Computed values

According to r2SCAN+rVV10, rhombohedral Sc2STe2 (R-3m) (biaxial ε∥ = +1.6%, (0001) plane) has an E_strained − E_unstrained of 4.124 meV atom⁻¹ and an average of the two in-plane principal stresses (tension taken as positive) of 1.637 GPa.

At the SevenNet-l3i5+D3(BJ) (machine-learned potential) level, rhombohedral Al5Ga2P7 (R3m) (uniaxial strain ε = -1% along [11-20]) shows an E_strained − E_unstrained of 0.709 meV atom⁻¹ and a uniaxial stress (tension positive) of -1.145 GPa.